With r²SCAN, we obtain for Ag2AlBO4 (space group I-4) a ΔE for the lowest-energy site swap of two unlike atoms of 0.65 eV.
With r²SCAN, we obtain for the (311) facet of Ag16Ge7SiO24 (space group P1) (remark: may be polar) a surface formation energy of 0.68 J m-2.
Calculations on Y3As2Te (space group I4/mmm) with r²SCAN yield a net magnetic moment μ of 0.00 μ_B/atom.
With PBEsol, we obtain for Sc2NH (space group P3m1) a volume of 11.9 Å³/atom.
Calculations on Sn(SeO4)2 (space group P-3) with HSE06 yield a computed energy gap of 3.99 eV.
Calculations on the (010) facet of Mo2BC (space group Cmcm) with r²SCAN yield a surface formation energy of 2.01 J m-2.
With HSE06, we obtain for GeIr2O6 (space group C2/m) a computed direct band gap of 1.70 eV.
Calculations on the (001) facet of Ca2TiPt7As2P (space group I-4m2) with the study of adsorption in HSE06+D4 (starting from r²SCAN's structures) yield a HSE06-D4 adsorption energy of CO of -1.27 eV.
With HSEsol, we obtain for SrMg8Cd7Te4Se12 (space group P1) a volume of 28.9 Å³/atom.
Calculations on the (311) facet of Hf2CuSi2 (space group C2/m) with r²SCAN yield a surface formation energy of 2.04 J m-2.
Calculations on Ca5Nb4O15 (space group P-3c1) with HSE06 yield a computed direct band gap of 4.70 eV and a computed band gap in the presence of spin-orbit coupling of 4.61 eV.
Calculations on SrIr (space group R-3m) with r²SCAN+rVV10 yield a net magnetic moment μ of 0.00 μ_B/atom.
With r²SCAN, we obtain for the (110) facet of beta-Cu2As2O7 an E_ad (intact H2, r2SCAN) of -0.15 eV.
Calculations on the (11-20) facet of Ti2FeCoSb2 (space group R3m) with r²SCAN yield a vacuum work function of 4.24 eV.
With r²SCAN, we obtain for Ir2Al3 (space group P-3m1) a volume of 15.5 Å³/atom.
Calculations on Sc3VO6 (space group Ia-3) with r²SCAN+U yield a volume of 11.5 Å³/atom.
With r²SCAN+rVV10, we obtain for PrUTe6 (space group Amm2) a volume of 31.2 Å³/atom.
Calculations on NdMnO4 (space group P21/c) with r²SCAN yield a volume of 13.1 Å³/atom.
Calculations on CaO3 (space group Aea2) with r²SCAN yield a shear elastic modulus of 29 GPa and a Young's modulus (Y) of 78 GPa.
Calculations on the (010) facet of CaMgGeO4 olivine with r²SCAN yield a valence band maximum below the vacuum level of 4.06 eV.
Calculations on the (0001) facet of Zr4O (space group R-3) (slab: large) with RPBE yield an E_ads(H) from RPBE of -1.049 eV.
Calculations on the (11-20) surface of MgCdPo2 (space group R3m) with r²SCAN yield a surface formation energy of 0.25 J m-2.
Calculations on Ca7ZnMo8O32 (space group P1) with r²SCAN yield a volume of 12.8 Å³/atom.
With PBEsol, we obtain for the (110) facet of Sc2TiPt3 (space group P4/mmm) a vacuum work function of 3.76 eV.